Calculated properties

* V5S9 in P-1: r2SCAN density 3.60 g/cm³, energy above competing phases 17 meV/atom, cohesive energy 4.67 eV/atom, states at Fermi level 0.23 per eV per atom
* tetragonal BeHgGe$_{2}$As$_{4}$ in I$\bar{4}$: HSE06 calculated band gap 0.89 eV
* Sc2Fe3Co in R-3m, (10-11) surface: r2SCAN work function 3.07 eV
* orthorhombic Ge$_{2}$SeS in Pmn2$_{1}$: r²SCAN+rVV10 net moment 0.00 μB/atom
* Zr3As2N2 in P-3m1: PBEsol volume 15.2 Å³/atom
* α-Al2O3 in R-3c: derived from r²SCAN, and from the RPA on the lowest face (on RPBE's orbitals, with r²SCAN's relaxation) Griffith toughness by the RPA 1.26 MPa √m
* B₂HoRu₂ in Fddd: r2SCAN volume 14.1 Å³/atom
* tetragonal BaSc$_{4}$Ir$_{4}$ in P4/nmm: r2SCAN shear modulus 39 GPa, Young's modulus 93 GPa